First-principles data

amorphous InGaZnO4 (cooled at 270 K/ps), O atom (bonded to 2 In and 1 Zn; 2.65 Å from the defect) at an O vacancy (charge 0; the missing O was bonded to 1 In, 1 Ga and 2 Zn; nearest metals Ga at 1.7 Å, In at 1.8 Å, Zn at 2.5 Å, Zn at 2.6 Å and Ga at 3.4 Å) by LAK on r2SCAN geometries (remark: such values missed their lab check; a learned potential made the glass; the sign means little, as η is near 1) → ¹⁷O quadrupolar coupling constant C_Q 5.02 MHz